At the r2SCAN+rVV10 level, WCuRbCs2TeS4 (P21/m, #11) shows a mean surface energy of the equilibrium shape of 0.22 J/m², a share of the equilibrium shape on its main form of face of 23 %, a flatness of the equilibrium shape of 1.12, an elongation of the equilibrium shape of 1.23, a sphericity of the equilibrium shape of 0.89 and a formation energy of a 5 nm particle of -0.946 eV per atom.

According to r2SCAN, Zr3InC (Pm-3m) has a mean surface energy of the equilibrium shape of 1.88 J/m², a share of the equilibrium shape on its main form of face of 56 %, a flatness of the equilibrium shape of 1, an elongation of the equilibrium shape of 1, a sphericity of the equilibrium shape of 0.94 and a formation energy of a 5 nm particle of -0.360 eV per atom.

At the r2SCAN level, Ti3NaN4 (R-3m, #166) shows a mean surface energy of the equilibrium shape of 1.15 J/m², a flatness of the equilibrium shape of 1.19, an elongation of the equilibrium shape of 1, a sphericity of the equilibrium shape of 0.84 and a formation energy of a 5 nm particle of -1.494 eV per atom.

According to r2SCAN, HfLaN2 (R-3m, #166) has a mean surface energy of the equilibrium shape of 1.12 J/m², a share of the equilibrium shape on its main form of face of 93 %, a flatness of the equilibrium shape of 1, an elongation of the equilibrium shape of 1.05, a sphericity of the equilibrium shape of 0.83 and a formation energy of a 5 nm particle of -1.632 eV per atom.

According to r2SCAN+rVV10, In5CuS8 (F-43m, #216) has a mean surface energy of the equilibrium shape of 0.51 J/m², a share of the equilibrium shape on its main form of face of 77 %, a flatness of the equilibrium shape of 1, an elongation of the equilibrium shape of 1, a sphericity of the equilibrium shape of 0.88 and a formation energy of a 5 nm particle of -0.653 eV per atom.

At the r2SCAN level, Ti3CN (P3112, #151) shows a mean surface energy of the equilibrium shape of 1.98 J/m², a share of the equilibrium shape on its main form of face of 93 %, a flatness of the equilibrium shape of 1, an elongation of the equilibrium shape of 1.01, a sphericity of the equilibrium shape of 0.83 and a formation energy of a 5 nm particle of -1.075 eV per atom.

At the r2SCAN+rVV10 level, Rh2Na4As4F (P4/mnc, #128) (face: (0 0 1)) (remark: with most of the surface rearranged) shows a mean surface energy of the equilibrium shape of 0.79 J/m², a share of the equilibrium shape on its main form of face of 34 %, a flatness of the equilibrium shape of 1.31, an elongation of the equilibrium shape of 1, a sphericity of the equilibrium shape of 0.94 and a formation energy of a 5 nm particle of -0.732 eV per atom.

According to r2SCAN+rVV10, TaNaCs2Te4 (P-1, #2) has a mean surface energy of the equilibrium shape of 0.18 J/m², a share of the equilibrium shape on its main form of face of 29 %, a flatness of the equilibrium shape of 1.19, an elongation of the equilibrium shape of 1.64, a sphericity of the equilibrium shape of 0.87 and a formation energy of a 5 nm particle of -0.860 eV per atom.